First-principles data

- Ta3Nb5N8 [Pm]: WC density of states within about 0.4 eV of the Fermi level 0.199 states/eV per atom
- orthorhombic MoNiCuAl [Pmmm], Ga<sub>Al</sub>, doped with 25% gallium: r2SCAN density of states within about 0.4 eV of the Fermi level 0.908 states/eV per atom
- rhombohedral TiAlGa<sub>2</sub>O<sub>6</sub> [R3]: optB88-vdW density of states within about 0.4 eV of the Fermi level 0.326 states/eV per atom, spin polarisation near the Fermi level 94.98 %, largest spin moment on one atom 0.845 μB
- cubic NaLiPt<sub>4</sub> [F-43m], Mg<sub>Na</sub>, 1 out of 4: optB86b-vdW density of states within about 0.4 eV of the Fermi level 0.381 states/eV per atom
- tetragonal IrRhAl<sub>2</sub> [P4/mmm], neutral V<sub>Al</sub>, cell size N<sub>atoms</sub> = 32: r2SCAN density of states within about 0.4 eV of the Fermi level 0.153 states/eV per atom
- rhombohedral Li [R-3m], +2% biaxial strain in the (111) plane: LDA density of states within about 0.4 eV of the Fermi level 0.456 states/eV per atom
- CSi3 [P-4m2], neutral Si-on-C antisite, 32-atom cell: PBEsol density of states within about 0.4 eV of the Fermi level 0.140 states/eV per atom
- monoclinic Si<sub>3</sub>CGe<sub>2</sub> [Cm], neutral Ge<sub>i</sub>, cell size N<sub>atoms</sub> = 36: GFN1-xTB (tight binding) density of states within about 0.4 eV of the Fermi level 0.089 states/eV per atom
- hexagonal RbAg<sub>4</sub>In<sub>6</sub> [P-6m2], Hg<sub>Ag</sub> (9-fold site), doped with 25% mercury: PBEsol density of states within about 0.4 eV of the Fermi level 0.349 states/eV per atom
- MnP-type PtSi: PBE density of states within about 0.4 eV of the Fermi level 0.239 states/eV per atom
- monoclinic PtPdGeSi [Pm], Au<sub>Pt</sub> (site 2 of 2), 1 out of 8: PBEsol density of states within about 0.4 eV of the Fermi level 0.289 states/eV per atom
- monoclinic Ga<sub>3</sub>NPAs [Cm], S<sub>As</sub>, doped with 25% sulfur: PBEsol density of states within about 0.4 eV of the Fermi level 0.102 states/eV per atom